third transition state in the aqueous cleavage of the Si-Si bond of Si(OH)3-SiH3 (a cluster model of silicon) by HF, 4 further explicit waters, etchant at 1 mol/L, associative path; at this point: H transfer | ωB97M-V/SMD//B3LYP-D4 | net atomic charge of the silicon centre from intrinsic atomic orbitals 1.99 e | charge of the departing Si atom in the intrinsic atomic orbital basis -0.10 e
polar orthorhombic (Pca21) Hf0.5Zr0.5O2, (001) film at 0% biaxial strain, one quasi-random Hf16Zr16O64 cell, uniform polarization reversal with the polar and spacer layers swapping roles | r2SCAN+rVV10 | volume per cation at the transition state 33.58 Å3 | theoretical band gap (at the transition state) 4.93 eV
(101) face of alpha-cristobalite SiO$_{2}$ carrying 4.9 hydroxyls per square nanometre as single silanols, C atom (in C4H13MoN2; bonded to 3 H and N; 2.5 Å above the adsorbate-free surface's top heavy atom; one of 2 alike) of the adsorbed product of the step O-Mo(NMe2)3* → O-MoH(NMe2)2* + MeN=CH2 (earlier: Mo(NMe2)4 binds at O-H and loses NMe2 as HNMe2), adsorbed at an areal density of 0.61/nm² | HSE06 ΔSCF on r2SCAN+rVV10 geometries (remark: not checked against measurements; not fully relaxed in its magnetic state; the product may have lower forms) | core-level C 1s binding-energy shift (relative to C bonded to 3 H and N in gaseous Mo(NMe2)4) 0.91 eV
(2×1) phase of H-covered Si(001), gain peak (mostly the scissor of BH2 bonded to two Si) in the infrared difference spectrum (after less before, reacting groups only, field normal to the surface, 20 cm-1 line width) of the step BH3(g) + H* → BH2* + H2(g) (at a surface Si atom), lateral cell size 2.4 nm² | r2SCAN+rVV10 (remark: the product may have lower forms) | harmonic frequency ω 1070 cm⁻¹